Computed values

Crystal  Space group  Case  Method  Remark  Result
ScAg2InO4  P-3m1  (11-20) surface, 8.1 Å film  LDA  -  EA 4.3 eV
Hf4Ir3Cu  Pmm2  -  r²SCAN+rVV10  -  density of states within about 0.4 eV of the Fermi energy 0.571 states/eV per atom
Fe1 Lu2 S4  Fd-3m  -  OFR2  -  density of states within about 0.4 eV of the Fermi energy 0.390 states/eV per atom; spin polarization near the Fermi level -98.47 %; highest spin moment of any atom 3.306 μ_B
As2 Ga1 In2 P1  P3m1  neutral gallium on the indium site ($\mathrm{Ga_{In}}$) (site 1 of 4), 48-atom supercell, elemental reference states  PBEsol  -  formation energy E$_{f}$ -0.3 eV
Al25 P27 Te2  R3m  two solute atoms far from each other  r²SCAN+D3(BJ)-ATM  doubtful  pair association energy (negative favors association) -0.130 eV
alpha-PbO2-type SnO2  Pbcn  Cd substituting for Sn, 1 in 8  LDA  doubtful: it includes the strain energy of another functional's geometry  substitution energy E$_{sub}$ 5.9 eV
Fe1 Mg6 O8  Fm-3m  -  PBEsol  -  density of states within about 0.4 eV of the Fermi energy 0.268 states/eV per atom; spin polarization near the Fermi level -99.82 %; highest spin moment of any atom 1.702 μ_B
Al1 P1 S2 Se2  P222  neutral aluminum monovacancy ($\mathrm{V_{Al}}$) (next to 4 S), 24-atom simulation cell  LDA  -  total spin magnetic moment of the cell 1 μ_B; highest spin moment of any atom 0.463 μ_B